Task: estimate the PET-OMat-S (machine-learned potential) result for CaYAg$_{2}$Ge$_{2}$ (calcium yttrium silver germanide) in P$\bar{3}$m1.
Answer: shear modulus (Hill average) 32.47 GPa, Young's modulus (Hill average) 82.32 GPa, elastic constant C11 130.5 GPa, elastic constant C12 42.42 GPa, elastic constant C13 40.70 GPa and elastic constant C33 61.18 GPa